{"formula": "NaNbO₃", "sg": "Amm2, No. 38", "xc": "GGA-PBE", "formation energy [eV/atom]": -2.5, "expt.": "NaNbO3 (Pbcm): formation enthalpy = -1315.9 kJ/mol (298 K)"}
{"formula": "HgS₄Zn₃", "sg": "P3m1, No. 156", "xc": "PBE+D3(BJ)", "remark": "doubtful: it includes the strain energy of another functional's geometry", "formation energy [eV/atom]": -0.7}
{"formula": "CuF₄Ga", "sg": "R3̄m, No. 166", "xc": "vdW-DF-cx", "remark": "doubtful", "density of states within about 0.2 eV of the Fermi level [states/eV per atom]": 0.316}
{"formula": "Hg₂O₅PbZn₂", "sg": "C2/m, No. 12", "xc": "GGA-PBE", "remark": "doubtful", "β of the conventional cell [°]": 133.4}